First-principles data

crystal  space group  case  theory  result
LaLuY2O6  Pm  uniaxial strain ∥ [100]: -0.5%  DFT-r2SCAN  maximum distance from Y to its first-shell neighbors 2.548 Å; average Poisson strain 0.131 %
YAlO3 perovskite  -  uniaxial strain ∥ [100]: +1.2%  DFT-r2SCAN  maximum distance from Y to its first-shell neighbors 2.568 Å; average Poisson strain -0.309 %
Y2O3  Pbcn  P = 15 GPa  DFT-r2SCAN  maximum distance from Y to its first-shell neighbors 2.334 Å; volume strain εV -7.768 %
LaYO4  P1  +1.5% equibiaxial strain in (010)  DFT-r2SCAN  maximum distance from Y to its first-shell neighbors 2.497 Å; out-of-plane strain normal to (010) -1.170 %
β-Y2Si2O7  C2/m  +1% equibiaxial strain in (001)  DFT-r2SCAN  maximum distance from Y to its first-shell neighbors 2.333 Å; out-of-plane strain normal to (001) -1.141 %